Computed values

Compound; Space group; System; Method; Remark; Pair interaction energy (negative = attractive) [eV]
triclinic LaMo11Ir4; #1; far pair; HSE12s; doubtful: it includes the strain energy of another functional's geometry; -0.954
triclinic Ta2PTe7I2; #1; far pair; MACE-MPA-0+D3(BJ) (machine-learned potential); doubtful; -0.167
triclinic Ga14Se7Bi2Te12; #1; close pair; MS-PBEl; doubtful: it includes the strain energy of another functional's geometry; -0.474
orthorhombic Mg7CdGe4O16; #35; close pair; PET-OMAD-S (machine-learned potential); -; -0.066